First-principles data

Formula, Symmetry, Functional, Result
Cs2BaCeSe4 (cesium barium cerium selenide), "P2/m, No. 10", r²SCAN with spin–orbit coupling, spin splitting ΔEVB 0.00 meV; linear spin-splitting coefficient for holes 0.00 eV Å; conduction-band spin splitting Δc 0.00 meV; conduction band spin splitting parameter αc 0.00 eV Å
KRh(SeO4)2, R-3, r²SCAN with spin–orbit coupling, spin splitting ΔEVB 0.00 meV; linear spin-splitting coefficient for holes 0.00 eV Å; conduction-band spin splitting Δc 0.00 meV; conduction band spin splitting parameter αc 0.00 eV Å
C13H12Br2N4OZn, "P-1, No. 2", r²SCAN with spin–orbit coupling, spin splitting ΔEVB 0.00 meV; linear spin-splitting coefficient for holes 0.00 eV Å; conduction-band spin splitting Δc 0.00 meV; conduction band spin splitting parameter αc 0.00 eV Å
Cu2BeBr4 (copper beryllium bromide), "I-42m, No. 121", r²SCAN with spin–orbit coupling, spin splitting ΔEVB 8 meV; linear spin-splitting coefficient for holes 0.17 eV Å; conduction-band spin splitting Δc 0.00 meV
BaSiTeO6, "P-31c, No. 163", r²SCAN with spin–orbit coupling, spin splitting ΔEVB 0.00 meV; linear spin-splitting coefficient for holes 0.00 eV Å; conduction-band spin splitting Δc 0.00 meV; conduction band spin splitting parameter αc 0.00 eV Å
Na3Li3MgCl8 (sodium lithium magnesium chloride), "R-3m, No. 166", r²SCAN with spin–orbit coupling, spin splitting ΔEVB 0.00 meV; linear spin-splitting coefficient for holes 0.00 eV Å; conduction-band spin splitting Δc 0.00 meV; conduction band spin splitting parameter αc 0.00 eV Å
Li6PS5I, "Cc, No. 9", r²SCAN with spin–orbit coupling, spin splitting ΔEVB 0.00 meV; conduction-band spin splitting Δc 0.00 meV
Ba2BeN2 (barium beryllium nitride), "I4/mmm, No. 139", r²SCAN with spin–orbit coupling, spin splitting ΔEVB 0.00 meV; linear spin-splitting coefficient for holes 0.00 eV Å; conduction-band spin splitting Δc 0.00 meV; conduction band spin splitting parameter αc 0.00 eV Å
sodium hexafluorostannate (Na2SnF6), "P42/mnm, No. 136", r²SCAN with spin–orbit coupling, spin splitting ΔEVB 0.00 meV; linear spin-splitting coefficient for holes 0.00 eV Å; conduction-band spin splitting Δc 0.00 meV; conduction band spin splitting parameter αc 0.00 eV Å
inverse spinel magnesium indium oxide, "P4122, No. 91", r²SCAN with spin–orbit coupling, spin splitting ΔEVB 0.00 meV; conduction-band spin splitting Δc 0.00 meV
C12H14O4S, "P21, No. 4", r²SCAN with spin–orbit coupling, spin splitting ΔEVB 0.00 meV; conduction-band spin splitting Δc 0.00 meV
Na4Sc3AlS8 (sodium scandium aluminum sulfide), "R-3m, No. 166", r²SCAN with spin–orbit coupling, spin splitting ΔEVB 0.00 meV; linear spin-splitting coefficient for holes 0.00 eV Å; conduction-band spin splitting Δc 0.00 meV; conduction band spin splitting parameter αc 0.00 eV Å
C4H12BN, P-1, r²SCAN with spin–orbit coupling, spin splitting ΔEVB 0.00 meV; linear spin-splitting coefficient for holes 0.00 eV Å; conduction-band spin splitting Δc 0.00 meV; conduction band spin splitting parameter αc 0.00 eV Å
Fr2Tl3F5, C2/m, r²SCAN with spin–orbit coupling, spin splitting ΔEVB 0.00 meV; linear spin-splitting coefficient for holes 0.00 eV Å; conduction-band spin splitting Δc 0.00 meV; conduction band spin splitting parameter αc 0.00 eV Å
Cs3Al2As3, P21/m, r²SCAN with spin–orbit coupling, spin splitting ΔEVB 0.00 meV; linear spin-splitting coefficient for holes 0.00 eV Å; conduction-band spin splitting Δc 0.00 meV; conduction band spin splitting parameter αc 0.00 eV Å
YAM (YAM), -, r²SCAN with spin–orbit coupling, spin splitting ΔEVB 0.00 meV; linear spin-splitting coefficient for holes 0.00 eV Å; conduction-band spin splitting Δc 0.00 meV; conduction band spin splitting parameter αc 0.00 eV Å